Relaxed structures from a DFT study of an O vacancy near the interface of nitrided SiO2 on Si(001)

They can include metastable forms and reference structures, such as a clean host or a free molecule. Learned potentials proposed many of the starting structures, and made any amorphous part.

A periodic cell (H10N18O157Si338, charge -1, net moment 1 μB), relaxed in HSE06:
523
Lattice="12.1738 12.1738 0 -12.1738 12.1738 0 0.1774 0.0424 29.7856" pbc="T T T"
O 0.734 5.748 0.163
O -7.296 9.832 0.186
O 4.875 9.834 0.188
O 0.734 17.927 0.165
Si -1.475 11.733 0.344
Si 10.7 11.73 0.343
O -4.958 14.76 0.335
O 7.217 14.763 0.341
Si -10.562 12.469 0.378
Si 1.61 12.472 0.381
Si 4.02 5.374 0.58
Si -1.405 7.88 0.615
Si -5.804 10.364 0.625
Si 6.368 10.362 0.626
Si -3.412 15.221 0.574
Si 8.765 15.22 0.579
Si 4.021 17.547 0.583
Si -1.408 20.055 0.616
O 1.286 3.395 0.666
Si -3.676 6.989 0.748
Si -8.746 9.272 0.73
Si 3.424 9.273 0.731
Si -6.394 14.087 0.683
Si 5.784 14.086 0.69
O 1.282 15.573 0.671
Si -3.679 19.161 0.745
Si 0.07 6.336 1.582
Si 0.068 18.511 1.583
Si 1.41 2.199 1.774
Si -1.231 9.88 1.818
Si -2.381 13.434 1.751
Si 9.794 13.431 1.753
Si 1.408 14.376 1.777
Si -1.231 22.054 1.82
Si -3.561 4.96 1.909
Si 3.753 7.287 1.894
Si -4.822 8.639 1.915
Si 7.35 8.637 1.914
Si -7.318 15.834 1.924
Si 4.856 15.834 1.927
Si -3.562 17.133 1.906
Si 3.754 19.461 1.895
Si -9.752 10.931 1.967
Si 2.421 10.932 1.968
Si -6.071 12.207 2.016
Si 6.104 12.204 2.019
Si -0.531 1.837 3.122
Si -1.613 5.439 3.109
Si 1.837 6.753 3.142
Si -0.533 14.01 3.123
Si -1.616 17.611 3.108
Si 1.837 18.927 3.142
Si -4.146 12.786 3.23
Si 8.029 12.785 3.232
Si -5.435 16.493 3.216
Si 6.739 16.493 3.218
Si -6.614 7.913 3.255
Si 5.558 7.912 3.255
Si -3.005 9.282 3.254
Si 9.167 9.282 3.254
Si 0.598 10.299 3.253
Si -7.936 11.636 3.31
Si 4.238 11.636 3.31
Si -9.093 15.137 3.27
Si 3.081 15.138 3.272
Si 0.599 22.473 3.253
Si 0.039 0.019 4.542
Si -1.115 3.647 4.538
Si 2.432 4.88 4.499
Si -2.315 7.326 4.457
Si 0.038 12.191 4.543
Si -4.793 14.643 4.547
Si 7.381 14.643 4.547
Si -1.117 15.819 4.539
Si 2.431 17.054 4.5
Si -2.318 19.498 4.455
Si -6.024 6.103 4.615
Si 1.251 8.505 4.599
Si -7.274 9.754 4.578
Si 4.898 9.754 4.578
Si -6.025 18.276 4.614
Si 1.251 20.678 4.598
Si -3.593 11.023 4.67
Si 8.579 11.022 4.672
Si -8.47 13.412 4.703
Si 3.703 13.411 4.703
Si -2.964 3.076 5.901
Si 0.666 4.273 5.926
Si 4.272 5.483 5.893
Si -4.144 6.72 5.879
Si -0.571 7.914 5.931
Si -9.085 9.127 5.936
Si 3.088 9.127 5.937
Si -5.448 10.373 5.948
Si 6.723 10.373 5.949
Si -2.965 15.248 5.904
Si 0.665 16.446 5.926
Si 4.271 17.657 5.893
Si -4.146 18.892 5.88
Si -0.573 20.086 5.927
Si -1.742 11.604 5.971
Si 10.432 11.607 5.969
Si -10.335 12.788 5.965
Si 1.839 12.786 5.965
Si -6.597 14.027 5.961
Si 5.576 14.026 5.961
Si 1.266 2.463 7.302
Si -3.569 4.905 7.27
Si 0.05 6.097 7.287
Si 3.693 7.296 7.285
Si -4.795 8.529 7.265
Si 7.374 8.528 7.263
Si -1.152 9.746 7.298
Si -9.698 10.949 7.293
Si 2.474 10.949 7.296
Si -6.028 12.189 7.315
Si 6.142 12.189 7.317
Si -2.364 13.434 7.294
Si 9.809 13.438 7.293
Si 1.265 14.635 7.301
Si -7.255 15.858 7.285
Si 4.918 15.857 7.285
Si -3.572 17.076 7.271
Si 0.047 18.27 7.286
Si 3.694 19.47 7.286
Si -1.154 21.919 7.291
Si -6.633 7.909 8.624
Si 5.538 7.905 8.625
Si -2.986 9.141 8.648
Si 9.184 9.145 8.639
Si -7.87 11.572 8.644
Si 4.302 11.569 8.649
Si -4.183 12.792 8.644
Si 7.989 12.797 8.641
Si -5.419 16.48 8.63
Si 6.755 16.482 8.625
Si -0.552 1.865 8.663
Si 3.097 3.064 8.654
Si -1.763 5.51 8.654
Si 1.875 6.699 8.658
Si 0.673 10.327 8.668
Si -0.55 14.034 8.663
Si 3.096 15.234 8.654
Si -1.764 17.683 8.655
Si 1.872 18.873 8.655
Si 0.671 22.5 8.657
Si -1.137 3.703 10.01
Si 2.513 4.895 10.033
Si -6.019 6.116 10.023
Si 6.149 6.114 10.027
Si -2.375 7.327 10.029
Si 1.267 8.504 10.043
Si -7.266 9.73 9.989
Si 4.902 9.724 9.993
Si -3.589 10.961 10.006
Si 8.578 10.964 9.998
Si 0.067 12.178 9.986
Si -8.484 13.396 9.989
Si 3.686 13.395 9.995
Si -4.802 14.632 9.963
Si 7.372 14.638 9.962
Si -1.139 15.869 10.006
Si 2.508 17.066 10.028
Si -2.389 19.504 10.021
Si 1.264 20.68 10.037
Si 0.064 24.349 9.972
Si -2.977 3.089 11.32
Si -5.438 10.342 11.334
Si 6.736 10.335 11.329
Si -1.741 11.557 11.343
Si 10.427 11.561 11.327
Si -6.641 14.021 11.297
Si 5.535 14.019 11.295
Si -2.976 15.26 11.318
Si 0.686 4.285 11.386
Si 4.331 5.529 11.416
Si -4.196 6.713 11.398
Si -0.558 7.913 11.417
Si 3.092 9.108 11.401
Si -10.302 12.764 11.351
Si 1.877 12.762 11.372
Si 0.684 16.451 11.383
Si 4.329 17.706 11.403
Si -4.202 18.893 11.399
Si -0.572 20.098 11.401
Si 3.09 21.295 11.389
Si -6.089 12.179 12.635
Si 6.084 12.173 12.627
Si -2.335 13.425 12.617
Si 9.845 13.426 12.61
Si 1.315 2.427 12.691
Si -3.575 4.868 12.743
Si -4.826 8.547 12.74
Si 7.326 8.546 12.749
Si -9.742 10.935 12.741
Si 1.314 14.606 12.712
Si -7.184 15.833 12.683
Si 4.991 15.84 12.675
Si -3.59 17.037 12.732
Si 0.079 6.089 12.782
Si 3.717 7.346 12.84
Si -1.154 9.762 12.764
Si 2.43 10.921 12.756
Si 0.04 18.261 12.752
Si 3.715 19.525 12.819
Si -1.173 21.944 12.752
Si 7.966 12.825 13.836
Si -4.214 12.838 13.855
Si -0.52 1.811 14.022
Si 4.28 11.541 14.039
Si -7.902 11.556 14.039
Si -0.523 13.973 14.034
Si -9.003 15.218 13.997
Si 3.195 15.215 14.013
Si -1.742 5.41 14.121
Si -3.002 9.176 14.087
Si 9.159 9.173 14.08
Si -5.402 16.449 14.106
Si 6.78 16.414 14.104
Si -1.767 17.59 14.116
Si 1.828 18.905 14.132
Si 1.877 6.685 14.194
Si 5.567 7.948 14.215
Si -6.602 7.971 14.187
Si 0.635 10.317 14.217
Si 0.616 22.523 14.18
Si -3.642 11.122 15.287
Si 8.537 11.123 15.285
Si -4.778 14.548 15.348
Si 7.426 14.521 15.344
Si 2.525 17.011 15.348
Si 2.66 4.822 15.409
Si -2.372 7.288 15.367
Si -8.407 13.412 15.37
Si 3.761 13.384 15.376
Si -2.418 19.458 15.37
Si -1.095 3.565 15.476
Si 6.048 6.003 15.523
Si -7.204 9.875 15.536
Si 4.975 9.854 15.548
Si 0.021 12.208 15.522
Si 12.199 12.224 15.51
Si -1.136 15.732 15.47
Si 6.173 18.215 15.48
Si 1.239 8.477 15.631
Si 1.178 20.693 15.586
Si 5.77 13.436 16.6
Si -6.422 13.475 16.615
Si 9.39 14.58 16.647
Si 0.942 3.869 16.673
Si -4.237 6.973 16.711
Si -5.552 11.233 16.665
Si 6.63 11.203 16.67
Si -2.061 12.175 16.671
Si 10.124 12.174 16.668
Si -10.297 13.093 16.724
Si 1.865 13.089 16.735
Si -2.819 14.578 16.651
Si 0.875 16.039 16.682
Si 4.173 17.994 16.702
Si -4.307 19.117 16.683
Si 4.544 4.728 16.842
Si 3.204 8.969 16.829
Si 3.192 21.063 16.79
Si -0.781 8.085 16.872
H -1.342 9.466 16.904
Si -0.812 20.25 16.861
H -1.381 21.627 16.918
O -4.933 8.477 17.002
O 7.195 8.462 17.006
O 3.712 19.529 17.004
O 1.383 2.391 17.27
O 1.389 14.581 17.252
O 0.723 4.874 17.942
O 0.719 17.057 17.944
O -9.841 12.141 17.985
O 2.314 12.186 18.031
H -6.577 13.927 18.018
H 5.6 13.994 17.967
O -3.148 15.377 18.091
O 9.037 15.373 18.086
O 4.096 5.686 18.159
N 9.973 11.345 18.221
N -2.21 11.35 18.226
O 4.232 17.339 18.199
N -4.981 10.802 18.328
N 7.199 10.789 18.329
N -9.161 9.483 18.435
O 0.422 10.48 18.395
O 0.424 22.638 18.377
Si -5.133 9.103 18.499
Si 7.034 9.086 18.506
N 3.032 9.538 18.494
Si -10.212 10.794 18.804
Si 1.95 10.829 18.841
Si -3.766 6.685 19.006
O -6.603 8.746 19.029
Si -3.751 18.852 18.965
O 5.572 8.746 19.075
Si -3.702 11.67 19.072
Si 8.481 11.659 19.068
Si -0.998 7.477 19.219
Si -0.982 10.584 19.195
Si -0.984 19.64 19.215
Si -0.973 22.748 19.188
O -3.98 13.269 19.278
O 8.203 13.261 19.27
O -4.046 8.275 19.394
O 8.144 8.267 19.376
Si 0.844 5.243 19.504
O -5.022 5.833 19.541
Si -3.804 14.873 19.487
Si 8.393 14.863 19.484
Si 0.838 17.398 19.515
O -4.994 17.998 19.515
Si -8.101 8.737 19.6
N -2.215 18.377 19.643
Si 3.779 5.755 19.72
N -2.228 6.209 19.661
O 0.414 6.806 19.685
Si 4.088 8.823 19.68
Si 3.812 17.761 19.711
O 0.428 18.965 19.696
O -5.279 15.459 19.87
O 6.919 15.455 19.865
O 3.725 19.362 19.931
N -1.221 9.026 20.039
N -1.208 21.19 20.035
O 2.343 5.057 20.062
O 3.678 7.324 20.133
O 2.34 17.158 20.054
O -0.282 4.363 20.274
O -0.291 16.518 20.273
O -10.193 11.043 20.401
O 1.945 11.078 20.439
O -0.843 11.707 20.378
O 11.344 11.698 20.37
Si -5.647 16.915 20.498
Si 6.548 16.893 20.527
O 4.935 4.975 20.568
O 8.767 11.148 20.585
O -3.419 11.155 20.589
Si -1.8 4.801 20.681
Si -1.809 16.974 20.676
O 4.949 17.084 20.651
N -2.776 3.3 20.778
N -2.792 15.483 20.778
O -8.141 9.606 20.974
O 4.09 9.769 21.004
Si -2.099 11.681 21.4
Si 10.089 11.675 21.394
Si -9.261 10.575 21.632
Si 2.904 10.65 21.664
Si -1.441 9.032 21.774
Si -1.446 21.195 21.768
O 7.319 17.148 21.933
O -4.884 17.163 21.913
O -2.358 13.079 22.065
O 9.827 13.072 22.06
O -1.683 5.328 22.232
O -1.678 17.508 22.224
O -2.752 20.375 22.241
O -2.734 8.195 22.254
O -8.695 11.931 22.303
O 3.414 12.021 22.343
Si -2.871 14.58 22.287
Si 9.312 14.572 22.288
O -1.709 10.509 22.412
O 10.477 10.502 22.406
O -0.127 8.512 22.568
O -0.146 20.659 22.576
O 2.17 9.744 22.773
O 2.145 21.897 22.757
O -4.325 14.407 23.027
O 7.854 14.4 23.024
O -6.337 12.69 23.075
O 5.818 12.713 23.087
O -1.791 2.999 23.322
O -1.794 15.182 23.317
Si -5.132 5.641 23.376
Si -5.146 17.821 23.36
Si -1.19 4.478 23.522
O 5.431 5.549 23.459
O -4.732 7.202 23.524
Si -1.19 16.66 23.518
O 5.445 17.71 23.47
O -4.743 19.382 23.521
O 0.416 4.437 23.623
Si 0.942 9.139 23.607
Si -7.869 12.487 23.558
Si 4.287 12.532 23.583
O 0.417 16.615 23.627
Si 0.925 21.298 23.606
Si -3.435 8.165 23.721
Si -3.444 20.343 23.713
O 2.888 5.261 24.011
Si -5.192 13.404 23.976
Si 6.978 13.412 23.981
O 2.897 17.426 24.017
O -8.333 13.933 24.16
O 3.845 13.98 24.187
O -3.801 9.642 24.314
O 8.367 9.645 24.309
O -4.393 4.776 24.531
O -4.4 16.952 24.51
Si 4.367 5.44 24.633
O 1.398 7.938 24.588
O 0.358 10.299 24.559
O -4.272 12.242 24.569
O 7.89 12.241 24.571
Si 4.373 17.62 24.641
O 1.394 20.105 24.59
O 0.348 22.464 24.554
Si 1.568 4.657 24.721
H -2.522 7.533 24.668
O -8.002 11.394 24.746
Si 1.571 16.828 24.725
H -2.526 19.712 24.654
O 4.157 11.424 24.757
O -1.819 5.024 24.903
O -1.827 17.207 24.895
O -1.906 11.438 25.09
O 10.263 11.44 25.086
Si -3.46 10.991 25.159
Si 8.708 10.992 25.157
O -5.999 14.134 25.22
O 6.187 14.152 25.231
Si -7.554 14.635 25.428
O 4.53 6.788 25.51
Si 4.636 14.66 25.456
O -7.516 16.256 25.467
O 4.669 16.28 25.503
O 4.529 18.981 25.497
O 1.884 3.319 25.559
Si -3.213 4.638 25.636
O 1.885 15.492 25.567
Si -3.224 16.816 25.622
Si -0.529 10.918 25.741
Si -0.535 23.089 25.736
O 1.099 5.677 25.858
O -6.812 9.4 25.92
O 5.338 9.401 25.902
O 1.103 17.848 25.862
Si 0.88 7.247 25.954
Si 0.88 19.416 25.959
O -0.69 7.432 26.239
Si -7.814 10.664 26.156
Si 4.348 10.672 26.156
O -0.689 19.601 26.245
O -3.136 15.331 26.262
O 9.043 15.324 26.271
Si -6.915 7.87 26.477
Si 5.249 7.874 26.472
O -11.855 12.05 26.496
O 0.32 12.056 26.502
O -9.192 10.016 26.726
O 2.97 10.026 26.728
O -3.823 10.777 26.718
O 8.349 10.777 26.718
O -3.478 5.657 26.839
O -5.447 7.365 26.839
O 6.721 7.388 26.842
O -3.5 17.835 26.823
O -0.921 9.869 26.898
N -8.399 14.237 26.901
N 3.784 14.248 26.92
O -0.928 22.041 26.893
Si 2.287 2.941 27.081
Si 2.289 15.119 27.09
O 1.673 7.815 27.225
O 1.676 19.986 27.227
O -2.968 8.193 27.264
Si -1.372 8.398 27.332
O -7.335 11.766 27.259
O 4.836 11.765 27.264
O -2.969 20.365 27.263
Si -1.374 20.571 27.332
Si -4.032 7.005 27.501
O -1.375 13.7 27.491
O 10.796 13.687 27.493
Si -4.039 19.183 27.496
Si -2.786 14.459 27.592
Si 9.389 14.452 27.6
O 1.154 2.012 27.716
Si 2.851 8.756 27.736
O 1.159 14.187 27.724
Si 2.859 20.923 27.736
Si 0.059 0.849 27.766
O 4.268 7.959 27.758
Si 0.059 13.029 27.77
H -4.905 13.528 27.785
H 7.267 13.526 27.807
O 4.274 20.123 27.761
N -3.941 13.234 27.857
N 8.232 13.23 27.867
O 2.324 4.236 28.077
Si -3.731 11.562 28.132
Si 8.442 11.557 28.134
Si -7.97 13.041 28.057
Si 4.207 13.041 28.066
O 2.322 16.415 28.082
O -0.848 8.095 28.814
O -2.654 15.496 28.848
O -0.849 20.273 28.815
O -2.648 3.316 28.854
O 9.865 11.343 28.904
O -2.308 11.351 28.902
O -9.229 12.616 28.985
O 2.947 12.618 28.992
O -6.835 13.669 29.023
O 5.347 13.661 29.03
O -4.215 6.773 29.074
O -4.865 10.866 29.052
O 7.307 10.86 29.051
O -4.216 18.943 29.07
H 5.096 5.62 29.2
O 2.564 9.191 29.25
H 5.096 17.791 29.203
O 2.57 21.362 29.248
N 0.21 0.12 29.352
N 0.208 12.299 29.355
Si 2.08 4.686 29.633
Si 2.078 16.863 29.638
